Computed values

Within OFR2, MnRuNiGa (F-43m) is found to have a DOS within ~0.2 eV of EF of 0.456 states/eV per atom, an average vF of 1.813 10⁵ m/s, a spin polarization ratio near the Fermi energy of 85.14 % and a max. atomic spin moment ms of 3.272 μ_B.

Within PET-OMat-S (machine-learned potential), the (10-10) face of V7Ti5 (P-3m1, no. 164) (4.3 Å thick) is found to have a surface formation energy of 1.97 J/m².

The (010) surface of La2ScInO6 (P21/c) (8.5 Å film) was studied in DFT-LDA, where its IP equals 5.97 eV.

An isolated sheet of Co2AsTe2 (P6_3/mmc, no. 194) (N = 4 layers) was studied in PBEsol+DMFT, where its calculated E_gap equals 0.00 eV.